{"formula": "wurtzite AlN", "case": "Ti–S complex (Ti_Al–S_N), charge 0, spin 1, about C3v symmetry, nucleus: S with 3 Al at 2.20 Å and 1 Ti at 2.35 Å, part of the defect, 2.35 Å from the atom with the most spin", "xc": "PBEsol on HSE06 geometries", "CQ(³³S) [MHz]": 1.93, "N↑ − N↓ in the atom's Voronoi cell [electrons]": 0.090}
{"formula": "amorphous InGaO_x (In/Ga = 3/1)", "case": "O atom (neighbours Ga at 1.98 Å (which has 5 O), Ga at 2.03 Å (5 O), In at 2.22 Å (6 O), In at 2.24 Å (6 O)), pristine, quenched model 7, 1 eV broadening, energies calibrated against the measured ZnO peak", "xc": "LAK with a full core hole on r2SCAN geometries", "remark": "not checked against measurements; a learned potential made the glass", "O K-edge σ_abs at peak 1 of 3 [Mb]": 1.13, "O K-edge XAS peak cross-section (peak 2 of 3) [Mb]": 0.90, "O K-edge XANES peak cross-section (peak 3 of 3) [Mb]": 0.64}
{"formula": "Ru(0001), with a quarter layer of O in hcp hollows (2×2)", "case": "band of the Ru-O stretch of O bonded to Hf and three Ru (3 modes per cell) at the reacting site after the step Hf(NMe2)4 → Hf(NMe2)3* + NMe2*, 1.0 nm² cell", "xc": "DFT (PBEsol)", "remark": "not checked against measurements; the product may have lower forms", "integrated IR absorption intensity per cell, polarised along the surface normal [km/mol]": 7.8}
{"formula": "amorphous HfO2 bearing 6.7 OH groups per square nanometer", "case": "surface Hf atom (bonded to 6 O, and to O of the adsorbate; 3.0 Å below the adsorbate-free surface's top heavy atom) beside the adsorbed product of the step O-H* + Ti(OiPr)4 → O-Ti(OiPr)3* + iPrOH, at a coverage of 0.84/nm²", "xc": "r2SCAN ΔSCF on r2SCAN+rVV10 geometries", "remark": "its lab check passed, but had no case like this; one small patch, and a learned potential made the glass; the product may have lower forms; less sure for a transition metal in a compound", "Hf 4f7/2 core-level shift with respect to the substrate line [eV]": 0.46, "Hf 4f7/2 initial-state shift vs. the substrate line [eV]": 0.43, "core-hole screening contribution to the Hf 4f7/2 BE shift relative to the substrate signal [eV]": 0.03}
{"formula": "InGaZnO4 (R3m) with Pb on 25% of the Zn sites (3.1×10²¹ cm⁻³)", "case": "crystal with Ga and Zn in separate layers, periodic array of neutral dopants, at the undoped r2SCAN lattice, site symmetry m", "xc": "DFT (r2SCAN)", "remark": "not checked against measurements; the host is distorted throughout the cell", "⟨dNN⟩ around Pb [Å]": 2.270, "length of the shortest bond to lead [Å]": 2.265, "longest Pb nearest-neighbor bond length [Å]": 2.273, "Pb off-centering distance [Å]": 0.09, "mean radius R1 of the replaced atom's first coordination shell in the dopant-free host [Å]": 1.987, "mean lattice strain Δa/a on cell relaxation [%]": 1.596}
{"formula": "MoO2Br2* → MoOBr2* + O* on the Si-terminated tetragonal MoSi2(112) surface with 6.5 CH3/nm² preadsorbed", "case": "1.24 nm² of surface per periodic cell", "xc": "harmonic transition-state theory on rev-vdW-DF2", "remark": "this method missed its lab check on clean surfaces' barriers; the surface itself rearranges; the layer rearranges into a higher form than its reference, and a lower one may exist; it may split as it lands; the layer has a lower arrangement that the search missed; the saddle has no imaginary mode on a rigid slab; may include a further rebuilding of the surface; may be too fast, as any rise to the separated fragments isn't counted", "log10 of the forward rate coefficient in s⁻¹ at 200 °C": 8.9, "log10 of the forward rate coefficient in s⁻¹ at 300 °C": 9.5, "log10 of the forward rate coefficient in s⁻¹ at 400 °C": 10.0}
{"formula": "h-BN", "sg": "P63/mmc, hexagonal", "case": "O–Al complex (O_N–Al_B), at the measured lattice, charge 0, spin 1/2, about Cs symmetry, nucleus: N with 2 B at 1.40 to 1.42 Å and 1 Al at 1.78 Å, 3.66 Å from the atom with the most spin, mean of 2 alike", "xc": "r2SCAN on HSE06 geometries", "e²Qq/h (¹⁴N) [MHz]": -1.88, "N↑ − N↓ in the atom's Voronoi cell [electrons]": 0.007}
{"formula": "MoCl5 adsorbed on CO-precovered Mo(321) with 7.2 CO per nm²", "case": "1.11 nm² of surface per periodic cell", "xc": "RPBE//rev-vdW-DF2", "remark": "the same calculation in rev-vdW-DF2 missed its lab check on clean surfaces; the layer rearranges into a higher form than its reference, and a lower one may exist; it may split as it lands", "E_ads (negative if bound) [eV]": -2.04}
{"formula": "Hf–O bond cleavage by HF in the hafnium silicate cluster model HfF3-OSi(OH)3 in aqueous solution", "case": "3 additional explicit water molecules, 1 M etchant, pathway in which the metal first binds the incoming group", "xc": "ωB97M-V/C-PCM//B3LYP-D4", "remark": "this method missed its lab check; includes the metal's uptake of water; the metal may hold too few waters; forms with a further bridge, which can be much lower, were left out", "G(TS1) − G(separated reactants) for Hf–F bond formation with H transfer at 25 °C [kJ/mol]": -87.2, "Gibbs energy change at 25 °C from the separated reactants to the first intermediate (bond uncleaved, metal bearing a new group other than water) [kJ/mol]": -115.5, "relative free energy of the bond-intact second intermediate bearing a new non-aqua ligand on the metal (25 °C, sum of isolated reactants set to zero) [kJ/mol]": -123.8, "Gibbs free energy change from the isolated reactants to transition state 3 (hafnium–oxygen bond scission) at 25 °C [kJ/mol]": -108.6}
{"formula": "amorphous oxide with a metal composition of In:Ga:Zn = 2:1:3", "case": "H on metal at interstitial H (charge -1)", "xc": "LAK on r2SCAN geometries", "remark": "such values missed their lab check, which had only other elements; a learned potential made the glass; some sites aren't minima in HSE06; some sites include a lasting rearrangement of the glass; most sites probably have a lower form", "mean magnitude of the ²H quadrupolar coupling constant C_Q over 28 sites [MHz]": 0.064, "lowest absolute value of C_Q(²H) across 28 sites [MHz]": 0.027, "magnitude of the ²H NQCC C_Q, highest of 28 sites [MHz]": 0.097, "1σ variation over 28 sites in the unsigned ²H NMR quadrupolar coupling C_Q [MHz]": 0.018, "⟨abs(C_Q)⟩ of ²H over 3 sites bonded to 1 Ga and 1 Zn [MHz]": 0.072, "site-averaged ²H quadrupolar coupling magnitude abs(C_Q) over 4 sites bonded to 1 In [MHz]": 0.052}
{"formula": "H interstitial close to the Si(001)/HfSiO4 interface", "case": "0.1 Å into the Si from interface 1, the upper (001) face of Si against HfSiO4, bonded to 1 O at charge +1, bonded to 1 Si at charge -1, Fermi level at the VBM of Si, against H2 molecules", "xc": "hybrid DFT (HSE06)", "remark": "one site in one model; includes a wider rearrangement of the stack; not converged with the cell's size; not checked against measurements", "formation energy (q = +1) [eV]": -0.56}
{"formula": "aqueous oxidation of the Si-Si bond of SiH(NH2)2-SiH3 (a cluster model of silicon-rich nitride) by H2O2", "case": "3 additional explicit water molecules, 1 M etchant, stepwise oxidation", "xc": "LC-ωPBE-D3(BJ)/SMD//B3LYP-D4", "remark": "this method missed its lab check; rough, as its top isn't a saddle", "Gibbs free energy of activation ΔG‡ at 25 °C for the greatest climb from the reactants or any previously reached minimum [kJ/mol]": 57.1, "log10 of the Eyring rate constant per bond (s⁻¹) at 25 °C and 1 M etchant": 2.8}
{"formula": "amorphous oxide with a metal composition of In:Ga:Zn = 3:1:2", "case": "O atom (bonded to 1 In, 1 Ga and 2 Zn; to 2 In and 2 Zn without the defect; 2.83 Å from the defect) at interstitial H (charge -1; as a hydroxyl; nearest metals In at 2.5 Å, In at 2.6 Å, Zn at 2.6 Å, Zn at 2.7 Å and Zn at 2.7 Å)", "xc": "DFT (r2SCAN)", "remark": "not checked against measurements; a learned potential made the glass; metals trap two of the electrons, and in HSE06 such forms are almost never as stable as charge +1; includes a lasting rearrangement of the glass; without the cell's charged background, about 0.2 eV higher per unit of positive charge; with the core hole its sign may differ", "initial-state oxygen 1s core-electron binding energy minus its mean value in the film without defects [eV]": 0.01, "initial-state contribution to the O 1s binding energy shift, referenced to the same atom with no defect present [eV]": -0.38}
{"formula": "Mo2C", "sg": "Pbcn", "case": "N trapped at a vacancy of C", "xc": "DFT (r2SCAN)", "remark": "not checked against measurements; the lowest interstitial has a host atom off its site, which may take a high barrier to reach; in the undisturbed crystal it would dissolve less, bind to vacancies more strongly and perhaps move faster", "log10 of the vacancy concentration per host atom required to trap 50% of the N at 100 °C": -27.8, "log10 of the vacancy concentration per host atom required to trap 50% of the N at 400 °C": -15.4, "log10 of the vacancy concentration per host atom required to trap 50% of the N at 800 °C": -9.7}
{"formula": "O interstitial near the Al2O3/GaN(0001) interface", "case": "3.8 Å into amorphous Al2O3 from interface 1 (Ga face, (0001), of GaN against Al2O3), bonded to 2 Al + 1 O at charge 0 and to 3 Al at charge -2", "xc": "hybrid DFT (HSE06)", "remark": "one site in one model; a metastable level; this method missed its lab check; includes rebonding", "ε_vert(-1→-2) − E_VBM(GaN) [eV]": 3.38, "structural relaxation energy after vertical charging, q = -1 to q = -2 [eV]": 2.50, "1D configuration coordinate offset ΔQ, charge states -1/-2 [amu^½ Å]": 5.5}
{"formula": "H interstitial close to the Ge(110)/GeO2 interface", "case": "amorphous GeO2 layer, 1.8 Å away from interface 2, bonded to 1 oxygen atom(s) when the charge is +1 and 1 when it is -1", "xc": "hybrid DFT (HSE06)", "remark": "one site in one model; one charge is only metastable; the H stays a proton, with its electrons on the stack's own atoms; its depth differs with its charge; this method missed its lab check; includes rebonding", "vertical (Franck–Condon) transition level from charge state 0 to +1, above EV of Ge [eV]": 0.16, "structural relaxation energy after vertical charging, q = 0 to q = +1 [eV]": 0.82, "1D configuration coordinate offset ΔQ, charge states +1/0 [amu^½ Å]": 10.6}